Simulation summary

When CuC2N3 (Cmcm) is calculated with M06-2X, the calculated largest eigenvalue gap in the neighborhood of the Fermi level is 6.120 eV and the calculated energy gap between occupied and unoccupied states is 6.120 eV.

When the (110) Zr$_8$N$_2$O$_3$ surface (C2/m) (16.4 Å thick film) is calculated with GGA-PBEsol, the work function is 3.17 eV.

We ran r2SCAN meta-GGA on bromine incorporated on the sulfur sublattice (site 3 of 4) in TiSn$_3$S$_8$ (P$\bar{3}$m1) (1-in-24 replacement) (remark: doubtful: the moment doesn't fit the electron count, so bands are partly filled on this k-mesh) and found that its total spin moment m$_s$ of the cell is 0.625 μ_B and its highest spin magnetic moment among all atomic sites is 0.093 μ_B.

When germanium incorporated on the silicon sublattice (next to 5 Ni and 4 Pt) in PtNi$_3$Si$_2$ (P4mm) (1-in-8 replacement) is calculated with r2SCAN meta-GGA, the average DOS within approximately ±0.4 eV of the Fermi level is 0.238 states/eV per atom.

When Ta$_4$Pd (Fmmm) is calculated with GGA-PBEsol (remark: without LO-TO splitting), the highest-frequency Γ mode without LO–TO splitting is 186 cm⁻¹.

We ran HSE06 hybrid DFT on the (001) TaRhP surface (Pnma) (3.6 Å thick film) (remark: doubtful: it includes the strain energy of another functional's geometry) and found that its γ$_{surf}$ is 2.35 J/m2.

When a neutral N interstitial in PtCu8 (I4/mmm) (27-atom cell, from the pure elements) is calculated with r2SCAN meta-GGA, the energy of formation is 2.14 eV.

When a neutral iridium antisite on the aluminum site in Ir$_7$Al (Fm$\bar{3}$m) (32-atom supercell, Al-rich conditions) is calculated with r2SCAN meta-GGA, the energy of formation is 2.30 eV.

We ran HSE06 hybrid DFT on the (010) ZrTi$_3$N$_2$ surface (Amm2) (3.5 Å thick film) and found that its work function is 3.76 eV.

We ran r2SCAN meta-GGA on the (010) surface of Ga3AlN4 (Cm) (6.3 Å film) and found that its E$_{vac}$ − E$_{VBM}$ is 6.06 eV.

When the (11$\bar{2}$0) TaNiCu surface (P$\bar{6}$m2) (4.1 Å thick film) is calculated with WC (remark: doubtful: it includes the strain energy of another functional's geometry), the γ$_{surf}$ is 2.70 J/m2.

We ran r2SCAN+rVV10 on iron incorporated on the silicon sublattice in chalcopyrite ZnSiAs$_2$ (1-in-8 replacement) and found that its total spin moment m$_s$ of the cell is 4 μ_B and its highest spin magnetic moment among all atomic sites is 3.356 μ_B.

We ran r2SCAN meta-GGA on Ti$_2$ZnN (Cmcm) and found that its cell parameter a is 2.997 Å, its unit-cell edge length b is 16.25 Å, its unit-cell edge length c is 4.149 Å, its density ρ is 5.755 g cm⁻³, its average distance from each atom to its closest neighbor is 2.169 Å and its minimum distance between any two atoms is 2.070 Å.

When a neutral gallium antisite on the silicon site in Ba$_2$Ga$_3$Si (Fmmm) (supercell of 24 atoms) is calculated with HSE06 hybrid DFT, the average DOS within approximately ±0.4 eV of the Fermi level is 0.387 states/eV per atom.

When Cs$_2$TlVSe$_4$ (I$\bar{4}$2m) is calculated with r2SCAN+SOC (remark: doubtful: it includes the strain energy of another functional's geometry), the formation energy from the elements is -1.06 eV per atom.

When Ti$_3$Ge (Cmcm) is calculated with WC, the average DOS within approximately ±0.2 eV of the Fermi level is 0.941 states/eV per atom.

We ran HSE06 hybrid DFT on a neutral native tellurium interstitial in Mg$_4$Zn$_4$S$_5$Te$_3$ (P3m1) (supercell of 64 atoms) and found that its maximum host-atom displacement is 1.393 Å.

We ran HSE06 hybrid DFT on La$_8$P$_4$SeS$_2$ (C2/m) and found that its average DOS within approximately ±0.4 eV of the Fermi level is 0.424 states/eV per atom and its excess enthalpy over a mechanical mixture of C2/m La$_8$P$_4$S$_3$ and C2/m La$_8$P$_4$Se$_3$ is -0.684 meV per atom.

When Co2Pt2Ni3 (C2/m) is calculated with GGA-PBEsol, the average DOS within approximately ±0.4 eV of the Fermi level is 1.287 states/eV per atom, the spin polarization ratio near the Fermi energy is -64.09 % and the highest spin magnetic moment among all atomic sites is 1.825 μ_B.

We ran r2SCAN+D3(BJ)+SOC on Mg$_2$CdHgTe$_4$ (P3m1) and found that its electron band mass is 0.10 m_e.

When the (100) In$_2$BSb$_3$ surface (I$\bar{4}$m2) (6.4 Å thick film) is calculated with HSE06 hybrid DFT (remark: doubtful: it includes the strain energy of another functional's geometry), the γ$_{surf}$ is 0.45 J/m2.

When a (111)-oriented film of Cs$_2$MnBr$_6$ (about 12 Å thick, orientation given in the ordered crystal's axes, with rubidium in place of the outermost cesium) is calculated with r2SCAN meta-GGA, the highest spin magnetic moment among all atomic sites is 3.261 μ_B.

We ran r2SCAN+rVV10 on SrGaSi (P$\bar{6}$m2) and found that its calculated E$_g$ is 0.00 eV.

We ran r2SCAN meta-GGA on the (11$\bar{2}$0) YNi$_2$In surface (R$\bar{3}$m) (6.6 Å thick film) and found that its average DOS within approximately ±0.2 eV of the Fermi level is 0.712 states/eV per atom.

When CoAl$_3$ (P6$_3$/mmc) is calculated with BEEF-vdW, the formation energy from the elements is -0.38 eV per atom. Measurements on CoAl3 (phase not stated) find a formation enthalpy of -36.4 kcal/mol (298 K).

We ran r2SCAN+rVV10 on a neutral Ge vacancy (site 3 of 3) in SrGe2O5 (P-1) (48-atom cell) and found that its calculated largest eigenvalue gap in the neighborhood of the Fermi level is 2.034 eV and its calculated energy gap between occupied and unoccupied states is 0.901 eV.

We ran GGA-PBEsol on the (110) Ti$_2$V$_2$Mn surface (I4/mmm) (4.3 Å thick film) and found that its magnetic moment is 0.39 μ_B/atom.

When the (001) surface of RhPtPd4 (C2/m) (12.6 Å film) is calculated with GGA-PBEsol, the average DOS within approximately ±0.2 eV of the Fermi level is 2.189 states/eV per atom.

We ran rMS-RPBEl on the (110) RbAlO$_2$ surface (I$\bar{4}$2d) (15.8 Å thick film) and found that its calculated min. direct gap is 3.350 eV.

When the (11$\bar{2}$0) GaAl$_3$N$_2$P$_2$ surface (P3m1) (3.5 Å thick film) is calculated with HISS, the calculated E$_g$ is 3.94 eV.

When the (110) surface of InCu3O2 (Cmce) (9.2 Å film) is calculated with r2SCAN meta-GGA, the E$_{vac}$ − E$_{CBM}$ is 3.89 eV.

When Y8GeAs3Te3 (R-3m) is calculated with r2SCAN meta-GGA, the cell parameter a is 8.363 Å and the unit-cell edge length c is 20.98 Å.